Relaxed structures from a DFT study of these cases:
- an O vacancy with added H near the interface of Al2O3 on In-terminated InP(001)
- an O vacancy near the interface of Al2O3 on In-terminated InP(001)

They can include metastable forms and reference structures, such as a clean host or a free molecule. Learned potentials proposed many of the starting structures, and made any amorphous part.

A periodic cell (Al58H3In56O97P48, charge +3), relaxed in r2SCAN:
262
Lattice="11.8136 0 0 0 11.8136 0 0.3338 0.4991 31.6408" pbc="T T T"
In 6.497 5.73 0.007
In 0.541 0.115 0.098
O 7.921 10.811 0.128
In 9.01 3.058 0.175
In 2.794 3.32 0.23
In 11.512 6.311 0.202
In 6.096 0.017 0.431
In 2.971 9.067 1.014
In 8.963 9.22 0.977
P 4.547 4.766 1.526
P 7.426 1.772 1.69
P 10.308 4.649 1.707
P 1.572 1.723 1.816
P 7.328 7.487 1.78
P 1.377 7.406 1.851
P 10.679 10.789 1.878
P 4.569 10.639 2.036
In 5.911 3.277 3.122
In 8.981 0.318 3.197
In 11.846 3.199 3.182
In 3.084 6.064 3.21
In 8.862 6.09 3.257
In 0.078 9.11 3.32
In 2.996 0.338 3.377
In 5.988 8.995 3.37
P 4.559 1.79 4.729
P 10.381 1.788 4.738
P 1.56 4.626 4.682
P 7.388 4.639 4.726
P 10.376 7.587 4.705
P 7.517 10.581 4.673
P 4.428 7.587 4.772
P 1.575 10.569 4.782
In 6.014 0.237 6.148
In 0.087 6.132 6.145
In 11.854 0.256 6.157
In 3.022 3.193 6.195
In 8.894 3.215 6.207
In 5.955 6.131 6.2
In 8.941 9.097 6.175
In 3.019 9.108 6.254
P 7.437 7.637 7.648
P 1.535 1.707 7.651
P 7.447 1.712 7.682
P 4.481 4.669 7.683
P 10.4 4.69 7.659
P 1.516 7.62 7.678
P 4.521 10.603 7.671
P 10.399 10.585 7.652
In 3.008 0.245 9.121
In 8.931 0.234 9.121
In 5.968 3.199 9.126
In 11.87 3.184 9.096
In 3.007 6.151 9.115
In 8.924 6.178 9.108
In 5.971 9.103 9.123
In 11.853 9.111 9.12
P 4.474 1.739 10.605
P 10.41 1.71 10.611
P 1.515 4.682 10.58
P 7.44 4.708 10.601
P 4.497 7.606 10.605
P 10.384 7.645 10.625
P 1.505 10.592 10.615
P 7.454 10.572 10.605
In 5.978 0.26 12.013
In 3.006 3.246 12.029
In 8.949 3.237 12.011
In 11.854 6.135 12.039
In 2.971 9.066 12.003
In 11.854 0.24 12.109
In 5.973 6.162 12.098
In 8.892 9.095 12.085
P 4.468 10.553 13.418
P 1.518 1.817 13.538
P 7.433 1.803 13.474
P 1.542 7.566 13.548
P 4.471 4.677 13.592
P 10.395 4.686 13.571
P 7.457 7.613 13.629
P 10.335 10.576 13.605
In 3.1 0.329 14.806
In 11.78 8.95 14.947
In 5.914 9.16 14.937
In 8.842 0.349 14.962
In 5.944 3.166 15.012
In 11.91 3.292 15.05
In 8.885 6.048 15.081
In 3.006 6.137 15.065
P 1.534 10.605 16.134
P 7.22 10.806 16.393
P 4.725 1.402 16.462
P 10.338 1.861 16.487
P 4.574 7.615 16.52
P 7.395 4.6 16.634
P 10.362 7.516 16.613
P 1.488 4.766 16.721
In 3.278 3.126 17.347
In 11.533 11.706 17.393
In 8.788 9.275 17.531
In 2.967 9.156 17.588
In 6.403 6.522 17.943
In 8.881 3.146 18.163
In 11.915 6.456 18.395
O 10.082 10.722 18.432
O 1.371 8.091 18.487
In 6.392 11.998 18.585
O 7.431 8.13 18.695
O 4.347 3.283 19.144
O 7.931 1.562 19.175
H 9.761 4.218 19.218
O 2.498 10.357 19.302
H 2.345 5.407 19.618
O 7.787 10.637 19.687
O 4.573 0.535 19.807
O 3.198 5.877 19.769
Al 1.232 9.207 19.847
O 5.898 5.887 19.939
O 5.155 9.671 19.861
Al 4.582 4.746 20.026
O 0.657 4.787 19.981
Al 6.82 9.189 20.005
Al 9.657 10.701 20.172
Al 3.887 10.767 20.331
O 11.566 9.915 20.425
Al 0.95 3.202 20.603
O 11.574 7.187 20.578
Al 4.458 2.143 20.716
Al 8.022 1.465 20.964
O 6.277 2.207 21.122
O 11.312 2.445 21.06
O 2.207 8.396 21.127
O 9.694 0.401 21.244
O 2.517 2.905 21.185
Al 2.971 6.875 21.277
O 9.329 9.403 21.327
Al 0.252 5.766 21.459
O 6.999 8.146 21.454
O 4.657 3.955 21.59
Al 6.087 6.652 21.573
Al 10.909 8.566 21.585
O 8.524 3.077 21.753
O 3.096 10.67 22.012
O 1.966 5.683 22.146
Al 11.23 0.936 22.227
Al 6.723 3.633 22.192
O 4.438 6.815 22.165
O 7.384 12.042 22.169
O 4.256 1.172 22.336
Al 10.183 3.396 22.264
O 10.843 5.005 22.453
Al 3.035 4.07 22.615
O 6.836 5.389 22.557
Al 8.372 8.505 22.618
O 1.18 0.918 22.654
O 9.88 7.502 22.713
Al 2.102 9.289 22.698
Al 5.941 1.043 22.845
O 0.301 9.047 22.847
Al 2.835 12.126 23.027
Al 8.868 11.506 23.139
O 10.741 11.437 23.381
O 10.868 2.277 23.467
O 6.447 2.636 23.613
O 1.576 3.707 23.754
O 2.872 8.113 23.808
O 8.507 9.909 23.789
O 4.103 4.716 23.897
Al 10.102 6.235 23.906
O 7.605 7.632 24.018
Al 1.154 2.019 24.125
Al 3.766 6.542 24.073
Al 11.76 10.227 24.129
O 8.751 1.108 24.233
Al 7.115 5.977 24.277
O 1.79 10.371 24.308
O 8.851 5.113 24.418
O 2.799 1.238 24.573
O 11.729 6.369 24.632
O 6.102 12.182 24.576
O 5.316 6.829 24.844
Al 7.228 1.708 24.89
Al 1.141 5.092 24.9
Al 10.221 1.61 25.204
Al 8.171 8.891 25.256
Al 2.434 8.995 25.301
Al 4.992 4.455 25.41
O 6.72 4.702 25.431
O 2.579 5.941 25.402
O 12.029 1.393 25.452
O 6.375 9.518 25.54
O 10.965 9.516 25.503
O 9.51 7.425 25.621
Al 8.465 4.1 25.918
Al 11.436 7.748 25.931
O 10.179 3.3 25.995
Al 3.691 1.332 26.133
O 4.619 2.877 26.138
Al 5.426 8.136 26.071
Al 6.057 11.168 26.067
O 7.783 2.479 26.303
O 1.281 8.316 26.412
O 3.761 8.717 26.386
O 1.032 4.221 26.451
O 9.698 12.23 26.53
O 4.537 11.718 26.737
O 8.601 9.603 26.862
O 4.486 5.261 26.999
Al 10.245 10.476 26.964
Al 0.729 0.939 27.063
Al 2.613 5.036 27.19
O 11.123 6.535 27.235
Al 9.359 6.604 27.226
O 6.589 7.391 27.217
O 2.375 1.401 27.333
Al 11.391 3.566 27.277
O 12.062 11.131 27.265
O 8.654 5.021 27.44
O 6.921 12.043 27.378
Al 8.396 1.25 27.649
Al 2.614 8.047 27.788
Al 4.827 3.587 27.92
O 11.5 1.965 28.062
O 1.926 6.387 28.124
Al 7.644 8.797 28.249
Al 5.577 6.283 28.27
O 3.087 3.741 28.384
O 4.173 7.481 28.545
O 10.799 9.414 28.459
O 6.053 9.642 28.536
O 4.894 1.996 28.6
O 6.171 4.584 28.639
Al 12.095 6.111 28.62
O 8.866 7.445 28.628
Al 5.385 12.078 28.552
O 8.578 2.649 28.789
O 11.678 4.406 28.837
Al 0.415 10.336 28.817
Al 7.904 4.234 28.934
O 2.008 9.48 28.872
Al 3.075 1.876 28.983
O 9.214 12.081 29.053
O 3.688 11.9 29.346
Al 10.65 1.205 29.465
Al 5.184 8.527 29.56
Al 9.996 8.372 29.702
O 8.436 9.494 29.743
O 11.473 7.11 29.837
O 6.181 7.09 29.893
O 11.796 11.693 29.917
Al 3.03 10.46 29.993
Al 8.063 11.161 30.03
O 6.46 11.958 30.014
O 1.728 2.118 30.145
Al 0.574 3.471 30.212
O 8.15 4.84 30.616
O 10.913 2.474 30.749
O 4.196 9.339 30.714
H 4.265 2.97 30.838
O 1.305 4.738 31.186
O 10.355 8.437 31.448
O 2.117 10.798 31.44

A periodic cell (Al58H3In56O97P48, charge +3), relaxed in r2SCAN:
262
Lattice="11.8136 0 0 0 11.8136 0 0.3338 0.4991 31.6408" pbc="T T T"
In 6.515 5.777 0.035
In 0.569 0.132 0.146
In 9.009 3.083 0.198
In 11.524 6.329 0.227
O 7.928 10.823 0.181
In 2.815 3.341 0.268
In 6.099 0.028 0.478
In 2.982 9.076 1.028
In 8.972 9.227 1.023
P 4.56 4.793 1.536
P 7.426 1.795 1.709
P 10.306 4.671 1.725
P 1.58 1.749 1.846
P 7.327 7.507 1.817
P 1.381 7.427 1.869
P 10.688 10.804 1.9
P 4.561 10.654 2.065
In 5.904 3.293 3.144
In 8.976 0.33 3.212
In 11.833 3.215 3.204
In 3.076 6.072 3.226
In 8.858 6.1 3.288
In 0.077 9.122 3.348
In 2.989 0.349 3.411
In 5.977 9.01 3.403
P 10.367 1.8 4.747
P 1.548 4.639 4.693
P 7.376 4.65 4.745
P 10.368 7.602 4.724
P 7.51 10.596 4.686
P 4.548 1.808 4.75
P 4.413 7.595 4.785
P 1.563 10.585 4.809
In 5.997 0.242 6.165
In 11.83 0.269 6.177
In 2.993 3.2 6.216
In 8.872 3.213 6.223
In 0.071 6.138 6.165
In 5.932 6.136 6.218
In 8.922 9.105 6.196
In 3 9.109 6.273
P 1.496 1.724 7.669
P 7.422 1.716 7.695
P 4.449 4.68 7.692
P 10.38 4.687 7.661
P 1.497 7.626 7.691
P 7.411 7.644 7.657
P 4.5 10.607 7.677
P 10.374 10.6 7.665
In 2.968 0.243 9.117
In 8.899 0.236 9.143
In 5.926 3.198 9.128
In 11.827 3.192 9.134
In 2.979 6.156 9.14
In 8.893 6.163 9.102
In 5.935 9.098 9.139
In 11.827 9.119 9.126
P 4.423 1.738 10.591
P 10.347 1.726 10.643
P 1.478 4.697 10.601
P 7.393 4.709 10.59
P 4.465 7.607 10.631
P 10.354 7.633 10.595
P 1.48 10.593 10.617
P 7.418 10.565 10.612
In 5.916 0.252 11.996
In 2.969 3.242 12.034
In 8.844 3.232 12.045
In 2.928 9.065 12.03
In 11.813 0.237 12.102
In 5.946 6.147 12.116
In 11.825 6.173 12.056
In 8.85 9.046 12.061
P 4.458 10.533 13.433
P 1.468 1.819 13.52
P 7.295 1.802 13.495
P 10.287 4.751 13.533
P 10.309 10.508 13.539
P 4.446 4.663 13.597
P 1.494 7.6 13.586
P 7.426 7.595 13.652
In 8.757 0.242 14.803
In 3.045 0.296 14.773
In 11.8 3.345 14.95
In 2.981 6.128 15.046
In 11.726 8.978 15.024
In 5.885 9.121 14.976
In 5.782 3.108 15.101
In 8.886 6.11 15.161
P 1.47 10.672 16.149
P 10.271 1.709 16.193
P 7.233 10.761 16.403
P 4.543 7.581 16.545
P 4.506 1.392 16.568
P 1.431 4.767 16.585
P 7.355 4.568 16.682
P 10.376 7.534 16.725
In 2.603 2.721 17.461
In 2.935 9.202 17.508
In 8.875 9.365 17.647
In 11.731 12.019 17.567
In 8.755 2.789 17.844
In 6.304 6.441 18.035
In 0.332 6.397 18.343
H 5.145 3.064 18.391
O 1.345 8.185 18.448
O 10.256 10.885 18.486
O 0.909 1.953 18.572
In 6.39 11.748 18.641
O 7.414 8.033 18.68
H 10.147 3.37 18.968
O 4.466 3.237 19.06
O 7.83 1.479 19.214
O 2.598 10.353 19.313
Al 11.75 3.05 19.521
O 3.112 5.971 19.642
O 7.988 10.469 19.619
O 0.338 4.72 19.809
Al 1.29 9.232 19.849
O 5.359 9.864 19.839
O 4.652 0.573 19.887
Al 4.263 4.755 19.981
O 5.803 5.663 20.026
Al 6.93 9.095 20.005
Al 9.835 10.655 20.201
Al 3.951 10.787 20.358
O 11.643 9.929 20.508
O 11.687 7.179 20.628
Al 4.642 2.089 20.819
Al 8.091 1.484 20.968
O 11.347 2.417 21.083
Al 2.921 6.831 21.122
O 2.276 8.427 21.123
O 6.319 2.55 21.18
O 9.723 0.369 21.293
O 3.678 3.601 21.293
Al 0.271 5.637 21.326
O 9.415 9.36 21.355
O 7.015 8.052 21.456
Al 6.048 6.561 21.56
Al 11 8.508 21.637
O 8.708 3.043 21.791
O 3.194 10.675 22.039
O 1.92 5.666 22.102
O 4.379 6.747 22.13
O 7.389 12.122 22.15
Al 11.375 0.928 22.2
Al 10.374 3.337 22.299
O 4.367 1.165 22.418
Al 7.101 3.636 22.36
O 10.895 4.984 22.465
O 1.33 0.984 22.629
O 6.84 5.364 22.606
Al 8.419 8.483 22.625
O 9.915 7.468 22.735
Al 2.176 9.281 22.689
Al 2.904 4.246 22.752
O 0.381 9.005 22.912
Al 6.011 1.032 23.01
Al 8.98 11.515 23.082
Al 2.912 12.095 23.107
O 10.87 11.431 23.341
O 11.028 2.244 23.514
O 6.627 2.609 23.698
O 1.579 3.723 23.824
O 4.217 4.724 23.808
Al 10.198 6.135 23.81
O 2.967 8.164 23.826
O 8.554 9.937 23.764
Al 3.83 6.59 24.011
O 7.638 7.668 24.038
Al 1.193 2.011 24.147
Al 11.836 10.227 24.145
O 8.876 1.085 24.236
Al 7.151 6.025 24.318
O 1.87 10.421 24.301
O 8.885 5.129 24.415
O 2.86 1.254 24.623
O 11.73 6.366 24.678
O 6.215 12.162 24.665
O 5.359 6.833 24.84
Al 7.381 1.647 24.976
Al 1.154 5.128 24.964
Al 10.311 1.623 25.253
O 2.654 5.926 25.33
Al 8.23 8.93 25.269
Al 2.485 9.024 25.306
Al 5.018 4.525 25.414
O 0.292 1.392 25.506
O 6.76 4.733 25.458
O 11 9.566 25.52
O 6.414 9.531 25.557
O 9.505 7.511 25.706
Al 8.515 4.133 25.942
Al 11.429 7.78 25.942
O 10.253 3.34 25.998
O 4.635 2.944 26.15
Al 5.465 8.149 26.078
Al 3.738 1.378 26.19
Al 6.116 11.155 26.168
O 7.876 2.507 26.345
O 1.311 8.336 26.39
O 3.802 8.737 26.402
O 1.087 4.265 26.509
O 9.745 0.464 26.582
O 4.59 11.759 26.783
O 8.621 9.688 26.88
O 4.513 5.318 27.014
Al 10.286 10.517 26.991
Al 0.788 0.969 27.127
Al 2.661 5.059 27.237
O 6.616 7.417 27.235
Al 11.432 3.606 27.32
Al 9.384 6.648 27.264
O 11.15 6.568 27.261
O 0.293 11.162 27.304
O 2.427 1.45 27.391
O 6.977 12.095 27.43
O 8.699 5.053 27.462
Al 8.451 1.296 27.72
Al 2.649 8.089 27.801
Al 4.874 3.636 27.932
O 11.534 2.002 28.097
O 1.957 6.43 28.118
Al 5.606 6.333 28.303
Al 7.681 8.852 28.262
O 3.145 3.793 28.435
O 10.826 9.452 28.485
O 6.077 9.688 28.522
O 4.942 2.045 28.608
Al 0.316 6.157 28.643
O 4.199 7.522 28.574
Al 5.425 12.132 28.598
O 6.204 4.636 28.655
O 8.885 7.489 28.662
O 8.603 2.704 28.839
O 11.71 4.452 28.874
O 2.052 9.522 28.881
Al 0.45 10.362 28.853
Al 3.126 1.937 29.046
Al 7.934 4.289 28.965
O 9.256 12.138 29.119
O 3.733 11.958 29.397
Al 10.707 1.239 29.514
Al 5.218 8.579 29.572
Al 10.018 8.412 29.731
O 8.461 9.548 29.756
O 6.215 7.145 29.913
O 11.525 7.171 29.857
O 11.84 11.722 29.948
Al 3.067 10.507 30.015
Al 8.099 11.208 30.081
O 6.494 11.995 30.052
O 1.744 2.161 30.169
Al 0.595 3.513 30.258
O 8.171 4.894 30.642
O 4.239 9.391 30.73
O 10.938 2.515 30.785
H 4.25 2.947 30.86
O 1.333 4.781 31.22
O 10.347 8.442 31.478
O 2.134 10.815 31.453

A periodic cell (Al58H3In56O97P48, charge +2, net moment 1 μB), relaxed in r2SCAN:
262
Lattice="11.8136 0 0 0 11.8136 0 0.3338 0.4991 31.6408" pbc="T T T"
In 0.546 0.11 0.093
O 7.907 10.744 0.113
In 8.985 3.093 0.196
In 11.496 6.333 0.203
In 2.794 3.355 0.299
In 6.105 11.773 0.47
In 2.979 9.016 0.928
In 8.954 9.19 1.024
P 4.572 4.774 1.54
P 7.429 1.747 1.683
P 10.308 4.654 1.715
P 1.569 1.701 1.819
P 1.388 7.394 1.837
P 7.305 7.454 1.774
P 10.688 10.767 1.864
P 4.548 10.572 2.018
In 5.92 3.252 3.141
In 8.996 0.294 3.215
In 11.839 3.175 3.202
In 3.085 6.051 3.234
In 8.845 6.066 3.277
In 0.094 9.095 3.33
In 2.989 0.291 3.384
In 5.977 8.957 3.393
P 4.566 1.743 4.717
P 1.575 4.586 4.681
P 7.397 4.599 4.745
P 10.386 7.559 4.695
P 7.529 10.539 4.665
P 10.396 1.748 4.756
P 4.439 7.544 4.8
P 1.583 10.532 4.803
In 6.027 0.193 6.163
In 11.865 0.211 6.21
In 3.035 3.144 6.215
In 8.905 3.171 6.242
In 0.092 6.092 6.156
In 5.965 6.082 6.249
In 8.951 9.055 6.199
In 3.023 9.061 6.293
P 1.565 1.657 7.676
P 7.46 1.654 7.691
P 4.495 4.604 7.708
P 10.428 4.642 7.664
P 1.527 7.554 7.69
P 7.464 7.586 7.672
P 10.408 10.525 7.683
P 4.545 10.553 7.674
In 11.892 3.138 9.134
In 8.956 6.115 9.148
In 3.044 0.185 9.164
In 8.937 0.182 9.171
In 5.984 3.128 9.173
In 3.013 6.083 9.162
In 11.865 9.031 9.165
In 5.988 9.056 9.159
P 10.43 1.665 10.62
P 1.55 4.598 10.629
P 7.484 4.623 10.612
P 4.512 7.55 10.612
P 1.536 10.516 10.613
P 7.453 10.524 10.642
P 4.521 1.651 10.654
P 10.422 7.55 10.673
In 2.989 8.998 12.049
In 6.016 0.2 12.144
In 3.032 3.134 12.099
In 8.97 3.159 12.086
In 11.887 6.026 12.136
In 6.002 6.086 12.093
In 8.915 9.037 12.107
In 11.884 11.987 12.112
P 4.45 10.491 13.496
P 1.538 1.691 13.579
P 7.538 1.695 13.596
P 4.558 4.567 13.578
P 1.577 7.504 13.584
P 7.462 7.547 13.6
P 10.348 10.548 13.568
P 10.438 4.548 13.656
In 11.769 8.941 14.928
In 3.077 6.019 15.04
In 5.947 9.087 14.972
In 3.037 12.007 14.96
In 6.046 3.124 15.079
In 8.938 6.042 15.072
In 9.001 0.267 15.154
In 11.853 3.014 15.187
P 1.466 10.477 16.285
P 7.196 10.768 16.425
P 4.723 1.394 16.505
P 4.666 7.457 16.502
P 1.572 4.585 16.573
P 10.395 7.516 16.552
P 7.529 4.549 16.68
P 10.602 1.453 16.799
In 8.779 9.178 17.447
In 3.274 3.082 17.489
In 2.952 8.884 17.552
In 6.47 6.433 18.029
In 9.009 2.963 18.097
In 11.937 6.014 18.232
In 11.85 10.985 18.324
O 1.379 7.734 18.351
In 6.167 0.302 18.518
O 9.784 10.717 18.565
O 7.371 8.171 18.714
O 7.721 1.612 19.214
O 2.321 10.09 19.227
O 4.297 3.2 19.299
H 9.764 3.75 19.455
H 11.403 1.619 19.585
O 3.384 5.955 19.734
Al 1.19 8.642 19.824
O 4.899 9.472 19.816
O 4.334 0.451 19.856
O 7.327 10.773 19.859
Al 4.569 4.766 20.023
O 6.067 5.768 20.045
Al 6.587 9.18 19.959
Al 9.066 10.912 20.139
O 0.255 1.367 20.249
O 11.711 9.79 20.155
O 0.502 4.42 20.271
Al 3.671 10.629 20.252
O 11.793 7.291 20.66
Al 4.229 2.037 20.791
Al 7.797 1.744 20.978
Al 0.83 2.936 21.071
O 2.327 8.284 21.126
O 9.557 0.532 21.188
Al 3.108 6.766 21.208
O 6.037 2.265 21.261
O 9.32 9.586 21.274
O 2.568 2.885 21.432
Al 0.338 5.73 21.405
O 6.962 8.243 21.459
Al 10.877 8.651 21.469
Al 6.065 6.723 21.589
O 4.677 4.203 21.7
O 8.26 3.329 21.782
Al 11.262 0.881 21.936
O 2.964 10.647 21.95
O 2.045 5.694 22.199
O 7.382 0.528 22.291
O 11.125 2.659 22.274
Al 6.466 3.875 22.251
O 4.463 6.951 22.305
O 10.768 5.29 22.373
O 4.18 1.059 22.468
Al 9.774 3.851 22.592
Al 8.357 8.677 22.572
Al 2.073 9.227 22.578
O 1.166 0.991 22.692
Al 3.076 4.194 22.655
O 9.837 7.684 22.699
O 0.279 9.2 22.713
O 6.771 5.617 22.77
Al 5.849 1.198 22.892
Al 8.919 11.755 23.029
Al 2.739 11.992 23.102
O 10.747 11.568 23.252
O 6.304 2.851 23.727
O 8.418 10.185 23.711
Al 10.143 6.299 23.821
O 1.618 3.755 23.852
O 2.788 8.235 23.862
O 4.141 4.836 24.019
Al 11.718 10.318 24.013
O 9.009 1.474 24.106
Al 1.29 2.054 24.141
O 9.21 4.676 24.138
Al 3.752 6.703 24.144
O 7.598 7.88 24.069
O 1.731 10.562 24.253
Al 6.71 6.437 24.416
O 11.838 6.428 24.522
O 6.25 0.536 24.634
O 2.795 1.221 24.652
Al 7.372 1.883 24.75
Al 1.201 5.175 24.913
O 5.196 7.196 25.033
Al 7.878 9.267 25.136
O 11.943 1.502 25.344
Al 5.171 4.329 25.343
Al 2.364 9.213 25.26
O 6.861 4.953 25.39
O 10.941 9.523 25.378
Al 10.151 1.691 25.481
O 2.591 6.075 25.478
O 9.632 7.097 25.464
O 6.227 9.745 25.599
Al 8.576 4.204 25.813
Al 11.471 7.715 25.798
O 10.278 3.382 26.065
Al 6.043 11.402 26.112
Al 3.676 1.405 26.175
O 7.905 2.554 26.23
O 4.726 2.846 26.177
O 1.243 8.409 26.342
O 3.626 9.142 26.421
O 1.096 4.326 26.491
Al 5.299 8.453 26.493
O 9.603 12.202 26.547
O 8.625 9.567 26.722
O 4.535 11.852 26.824
O 4.598 5.231 26.912
Al 10.261 10.437 26.863
Al 0.721 1.017 26.987
O 6.75 7.409 27.118
Al 2.702 5.164 27.161
Al 9.456 6.607 27.154
O 11.225 6.625 27.233
O 12.043 11.201 27.162
O 2.341 1.515 27.342
Al 11.481 3.674 27.327
O 8.744 5.04 27.399
O 6.9 12.15 27.483
Al 8.372 1.297 27.714
Al 2.561 8.188 27.656
Al 4.862 3.638 27.916
O 11.481 2.012 28.01
Al 5.714 6.259 28.079
O 4.325 7.583 28.101
Al 7.706 8.748 28.125
O 2.023 6.511 28.155
O 6.028 9.525 28.275
O 3.13 3.848 28.369
O 10.775 9.502 28.411
O 6.27 4.591 28.555
Al 0.37 6.21 28.626
O 8.955 7.454 28.56
Al 5.341 12.204 28.609
O 4.888 2.1 28.704
Al 0.397 10.426 28.743
O 8.63 2.696 28.785
O 1.97 9.56 28.809
Al 7.988 4.289 28.894
O 11.734 4.502 28.881
Al 3.051 2 29.014
O 9.198 12.145 29.109
Al 5.175 8.5 29.413
O 3.644 11.986 29.357
Al 10.648 1.281 29.457
O 8.382 9.5 29.623
Al 10.018 8.408 29.659
O 6.075 7.034 29.799
O 11.556 7.225 29.83
Al 3.007 10.505 29.933
O 11.815 11.766 29.861
Al 8.052 11.152 30.017
O 6.403 11.866 30.034
O 1.693 2.202 30.142
Al 0.565 3.555 30.279
O 4.16 9.301 30.546
O 8.176 4.888 30.584
O 10.898 2.545 30.738
H 4.196 3.022 30.83
O 1.309 4.805 31.251
O 10.278 8.431 31.413
O 2.119 10.788 31.403
In 6.802 6.243 31.594
